Computed values

Compound & System & Theory & Remark & ²H quadrupole coupling constant C_Q [MHz] & Asymmetry parameter of the nuclear quadrupole interaction \\
\hline
amorphous InGaZnO4 of low density (4.75 g/cm³) & H atom (of a hydroxyl; nearest O at 1.002 and 1.59 Å; its O has Ga at 1.88 Å (which has 4 O), In at 2.14 Å (5 O)) at interstitial H (charge -1; as a hydroxyl; nearest metals Ga at 2.4 Å, Zn at 2.7 Å, In at 2.7 Å, In at 2.9 Å and Ga at 2.9 Å) & LAK on r2SCAN geometries & such values missed their lab check, which had only other elements; a learned potential made the glass; it may ionize in a larger cell; metals trap two of the electrons, and in HSE06 such forms are almost never as stable as charge +1 & 0.182 & 0.14 \\